gas-phase reaction O2 → 2 O by RPBE//PBE0-D3(BJ) (remark: not checked against measurements) -> reaction enthalpy at 298 K 549.2 kJ/mol
CH2CNH* on Si-terminated IrSi(011) (setting with b < a < c) by detailed balance with unit sticking on optB88-vdW//rev-vdW-DF2 (remark: the same calculation in rev-vdW-DF2 missed its lab check on binding energies) -> log10 of the desorption rate constant in s⁻¹ (200 °C) -5.3, log10 of the desorption rate constant in s⁻¹ (300 °C) -1.1, log10 of the desorption rate constant in s⁻¹ (400 °C) 1.8